Calculated properties

crystal	symmetry	system	theory	result	experiment
Al1 C1 Nb1 Si1	No. 164	-	GGA-PBEsol	density ρ 4.947 g/cm^3; average nearest-neighbour interatomic distance 2.277 Å; a-axis lattice constant 3.020 Å; c 13.60 Å; mean Si-site bond distance (CN = 3) 2.096 Å	-
Al3 As1 N2	No. 156	-	GGA-PBEsol	density ρ 3.763 g/cm^3; average nearest-neighbour interatomic distance 1.988 Å; a-axis lattice constant 3.268 Å; c 8.773 Å; mean N-site bond distance (CN = 4) 1.946 Å	-
Sr2RuZrO6	I4/m	-	GGA-PBE	density ρ 5.792 g/cm^3; average nearest-neighbour interatomic distance 2.138 Å; a-axis lattice constant 5.705 Å; c 8.166 Å; mean Zr-site bond distance (CN = 6) 2.085 Å	-
Cl2 F6 Ti1 V1	No. 225	-	GGA-PBE	density ρ 3.586 g/cm^3; average nearest-neighbour interatomic distance 2.141 Å; a-axis lattice constant 8.070 Å; mean Ti-site bond distance (CN = 6) 1.944 Å	-
NaTlZn2H6	P4/mmm	at 5 GPa	GGA-PBEsol	density ρ 6.211 g/cm^3; average nearest-neighbour interatomic distance 1.952 Å; mean H-site bond distance (CN = 2) 1.826 Å	-
ZnGeO2	C2/m	-	rev-vdW-DF2	density ρ 5.877 g/cm^3; average nearest-neighbour interatomic distance 2.045 Å; a-axis lattice constant 4.426 Å; lattice parameter b 4.264 Å; c 10.19 Å; interaxial angle β in the conventional cell 91.38 degrees	-
In1 Na1 S1 Te1	No. 25	-	GGA-PBE	density ρ 4.816 g/cm^3; average nearest-neighbour interatomic distance 2.793 Å; a-axis lattice constant 4.211 Å; lattice parameter b 5.568 Å; c 13.12 Å; average In-site bond length (first coordination sphere) 2.927 Å	-
O4 Ta1 Ti1	No. 166	-	GGA-PBEsol	density ρ 8.273 g/cm^3; average nearest-neighbour interatomic distance 2.076 Å; a-axis lattice constant 3.518 Å; c 16.45 Å; mean Ta-site bond distance (CN = 8) 2.092 Å	-
FeNiO2	P2/m	-	GGA-PBE	density ρ 6.325 g/cm^3; average nearest-neighbour interatomic distance 2.090 Å; a-axis lattice constant 3.140 Å; lattice parameter b 2.931 Å; c 4.180 Å; interaxial angle β in the conventional cell 91.03 degrees	-
ordered WTaSi1.5Ge0.5	No. 25	-	GGA-PBEsol	density ρ 12.04 g/cm^3; average nearest-neighbour interatomic distance 2.567 Å; a-axis lattice constant 3.020 Å; lattice parameter b 7.725 Å; c 5.242 Å; mean Ta-site bond distance (CN = 12) 2.835 Å	-
gamma-CuI	F-43m	-	GGA-PBE	density ρ 5.553 g/cm^3; average nearest-neighbour interatomic distance 2.645 Å; a-axis lattice constant 6.107 Å; mean I-site bond distance (CN = 4) 2.645 Å	density = 5.68 g/cm³ (marshite, measured specific gravity), a = 6.052 Å (sphalerite, 300 K)
B5 P6 Sc1	No. 38	-	PBE+D3(BJ)	density ρ 2.538 g/cm^3; average nearest-neighbour interatomic distance 1.900 Å; a-axis lattice constant 6.251 Å; lattice parameter b 3.246 Å; c 18.37 Å; mean Sc-site bond distance (CN = 3) 2.326 Å	-